Simulation summary

a-InGaZnO₄ (cooling rate 270 K/ps), O atom (bonded to 1 In and 2 Ga; 3.84 Å from the defect) at an O vacancy holding one H (charge +1; as H on metal; the missing O was bonded to 1 In and 3 Zn; nearest metals Zn at 1.9 Å, Zn at 1.9 Å, Zn at 2.3 Å, In at 2.4 Å and Ga at 3.6 Å) | r²SCAN (remark: such values missed their lab check; a learned potential made the glass) | ¹⁷O QCC (C_Q): 5.36 MHz | electric field gradient asymmetry parameter: 0.82
amorphous In-Ga-Zn-O (In:Ga:Zn = 1:1:4), O atom (bonded to 1 In and 2 Zn; 2.75 Å from the defect) at interstitial H (charge +1; as a hydroxyl; nearest metals Ga at 2.5 Å, Zn at 2.5 Å, Zn at 2.6 Å, Zn at 2.7 Å and In at 2.8 Å) | HSE06 on r2SCAN geometries (remark: such values missed their lab check; a learned potential made the glass) | ¹⁷O QCC (C_Q): 4.91 MHz
amorphous gallium-zinc oxide (5:1 Ga:Zn), O atom (bonded to 3 Ga; to 3 Ga and 1 Zn without the defect; 3.78 Å from the defect) at interstitial H (charge -1; as a hydroxyl; nearest metals Ga at 2.3 Å, Zn at 2.8 Å, Ga at 3.0 Å, Ga at 3.1 Å and Ga at 3.1 Å) | LAK on r2SCAN geometries (remark: such values missed their lab check; a learned potential made the glass; metals trap two of the electrons, and in HSE06 such forms are almost never as stable as charge +1) | ¹⁷O QCC (C_Q): 4.63 MHz
amorphous In-Ga-Zn-O (In:Ga:Zn = 3:1:1), O atom (bonded to 2 In, 1 Ga and 1 Zn; 3.55 Å from the defect) at an O vacancy holding one H (charge +1; as H on metal; the missing O was bonded to 3 In; nearest metals In at 2.1 Å, In at 2.1 Å, In at 2.1 Å, Ga at 3.5 Å and In at 3.8 Å) | HSE06 on r2SCAN geometries (remark: such values missed their lab check; a learned potential made the glass) | ¹⁷O QCC (C_Q): 2.86 MHz
amorphous indium-zinc oxide (1:3 In:Zn), O atom (bonded to 2 In and 2 Zn; 3.89 Å from the defect) at an O vacancy holding two H (charge +2; as one H on metal and a hydroxyl; the missing O was bonded to 1 In and 3 Zn; nearest metals Zn at 2.0 Å, Zn at 2.3 Å, Zn at 2.4 Å, In at 2.4 Å and Zn at 3.2 Å) | HSE06 on r2SCAN geometries (remark: such values missed their lab check; a learned potential made the glass) | ¹⁷O QCC (C_Q): 3.95 MHz
amorphous In-Ga-Zn-O (In:Ga:Zn = 1:3:6), O atom (bonded to 1 In, 1 Ga and 2 Zn; to 1 In, 1 Ga and 1 Zn without the defect; 3.38 Å from the defect) at interstitial H (charge -1; as H on metal; nearest metals Zn at 1.7 Å, In at 1.9 Å, Zn at 2.8 Å, Zn at 2.9 Å and Zn at 3.2 Å) | HSE06 on r2SCAN geometries (remark: such values missed their lab check; a learned potential made the glass; usually not the lowest form at this charge; the sign means little, as η is near 1) | ¹⁷O QCC (C_Q): -2.15 MHz
amorphous In-Ga-Zn-O (In:Ga:Zn = 1:1:2), O atom (bonded to 2 Ga and 2 Zn at 1.86 to 2.18 Å), pristine, quenched model 3 | HSE06 on r2SCAN geometries (remark: such values missed their lab check; a learned potential made the glass) | ¹⁷O QCC (C_Q): -2.90 MHz
amorphous Ga2O3, O atom (bonded to 3 Ga at 1.84 to 2.06 Å), defect-free, quenched sample 3 | r²SCAN (remark: such values missed their lab check; a learned potential made the glass) | ¹⁷O QCC (C_Q): 5.80 MHz | electric field gradient asymmetry parameter: 0.54
amorphous In-Ga-Zn-O (In:Ga:Zn = 5:1:6), O atom (bonded to 1 In and 2 Zn; 1.72 Å from the defect) at interstitial H (charge +1; as a hydroxyl; nearest metals In at 2.5 Å, In at 2.7 Å, In at 2.7 Å, Zn at 2.8 Å and Zn at 3.0 Å) | HSE06 on r2SCAN geometries (remark: such values missed their lab check; a learned potential made the glass) | ¹⁷O QCC (C_Q): 4.61 MHz
amorphous In-Ga-Zn-O (In:Ga:Zn = 2:1:2), O atom (of a hydroxyl; neighbours Zn at 1.92 Å (which has 4 O), In at 2.18 Å (5 O); H at 0.990 Å; 0.99 Å from the defect) at interstitial H (charge +1; as a hydroxyl; nearest metals Zn at 2.4 Å, In at 2.5 Å, Ga at 2.5 Å, Ga at 2.5 Å and Zn at 2.6 Å) | LAK on r2SCAN geometries (remark: such values missed their lab check; a learned potential made the glass) | ¹⁷O QCC (C_Q): -5.42 MHz | electric field gradient asymmetry parameter: 0.23
amorphous indium-gallium oxide (1:2 In:Ga), O atom (bonded to 3 Ga; 3.00 Å from the defect) at an O vacancy holding one H (charge +1; as H on metal; the missing O was bonded to 1 In and 2 Ga; nearest metals Ga at 1.9 Å, Ga at 2.0 Å, In at 2.3 Å, In at 3.3 Å and Ga at 3.5 Å) | LAK on r2SCAN geometries (remark: such values missed their lab check; a learned potential made the glass) | ¹⁷O QCC (C_Q): 6.22 MHz
amorphous indium-zinc oxide (1:5 In:Zn), O atom (bonded to 4 Zn at 1.92 to 2.02 Å) (the lower in coupling of 2 such), pristine, quenched model 2 | HSE06 on r2SCAN geometries (remark: such values missed their lab check; a learned potential made the glass) | ¹⁷O QCC (C_Q): -2.70 MHz
amorphous In-Ga-Zn-O (In:Ga:Zn = 2:2:1), O atom (of a hydroxyl; neighbours Ga at 1.87 Å (which has 4 O), In at 2.21 Å (5 O); H at 0.978 Å; 0.98 Å from the defect) at interstitial H (charge -1; as a hydroxyl; nearest metals Ga at 2.5 Å, In at 2.7 Å, Ga at 3.2 Å, In at 3.2 Å and Ga at 3.5 Å) | LAK on r2SCAN geometries (remark: such values missed their lab check; a learned potential made the glass; it may ionize in a larger cell; metals trap two of the electrons, and in HSE06 such forms are almost never as stable as charge +1; includes a lasting rearrangement of the glass; the sign means little, as η is near 1) | ¹⁷O QCC (C_Q): -6.02 MHz | electric field gradient asymmetry parameter: 0.84
amorphous In-Ga-Zn-O (In:Ga:Zn = 2:1:3), O atom (bonded to 1 Ga and 3 Zn at 1.86 to 2.14 Å), pristine, quenched model 1 | r²SCAN (remark: such values missed their lab check; a learned potential made the glass) | ¹⁷O QCC (C_Q): -3.37 MHz | electric field gradient asymmetry parameter: 0.75
amorphous In-Ga-Zn-O (In:Ga:Zn = 3:1:2), O atom (bonded to 2 In and 1 Zn at 1.94 to 2.18 Å), pristine, quenched model 4 | HSE06 on r2SCAN geometries (remark: such values missed their lab check; a learned potential made the glass) | ¹⁷O QCC (C_Q): 2.62 MHz
amorphous In-Ga-Zn-O (In:Ga:Zn = 2:1:1), O atom (of a hydroxyl; neighbours Zn at 2.05 Å (which has 4 O), In at 2.23 Å (6 O), In at 2.25 Å (6 O); H at 0.979 Å; 0.98 Å from the defect) at interstitial H (charge -1; as a hydroxyl; nearest metals In at 2.6 Å, Zn at 2.6 Å, In at 2.6 Å, In at 2.6 Å and Zn at 2.7 Å) | LAK on r2SCAN geometries (remark: such values missed their lab check; a learned potential made the glass; it may ionize in a larger cell; metals trap two of the electrons, and in HSE06 such forms are almost never as stable as charge +1) | ¹⁷O QCC (C_Q): -6.08 MHz | electric field gradient asymmetry parameter: 0.29